Computed values

Ta₃W₄ in I4/mmm, neutral tantalum vacancy (VTa) (8-fold site), 35-atom supercell
functional: GGA-PBEsol
DOS near EF (about ±0.4 eV): 0.696 states/eV per atom

Au₂Ag in I4/mmm
functional: optPBE-vdW
remark: doubtful
DOS near EF (about ±0.4 eV): 0.282 states/eV per atom

IrNi₃GeSi₃ in R3
functional: r²SCAN
DOS near EF (about ±0.4 eV): 0.308 states/eV per atom

Nb₂CrFe₃ in P6₃/mmc
functional: GGA-PBEsol
DOS near EF (about ±0.4 eV): 1.352 states/eV per atom
degree of spin polarisation around EF: -11.34 %
Hill-averaged shear modulus GH: 99.60 GPa
Young's modulus (Voigt–Reuss–Hill average): 263.5 GPa
C11: 401.9 GPa
C12: 191.1 GPa